Computed values

## InScCaO4 in Pnma, #62, wavelength: 193, thickness: 2000, diameter: 80, bias: 5, gap: HSE06, bands: semilocal
HSE06, with r2SCAN's spin-orbit correction results
calculated band gap in the photodiode: 4.74 eV

## RbB18N18(N3) in Pm
DFT (r2SCAN) results
net moment: 0.0 μB/atom

## SiP (silicon monophosphide) in P2/m, #10
DFT (r2SCAN) results
density: 2.39 g/cm³
cohesive energy: 4.16 eV/atom
observed: SiP (Cmc21): density = 2.4 g/cm³ (powder)

## Ti2Ag3NaSe6 in Cm, #8
hybrid DFT (HSE06) results
calculated least direct gap: 1.17 eV